Hg1 Mg2 Se1 Te3 Zn1 (space group Amm2, no. 38)
functional: PBEsol
electron effective mass: 0.07 electron masses

LiLa2AgO2S2 (space group P-4m2)
functional: HSE06
electron effective mass: 0.38 electron masses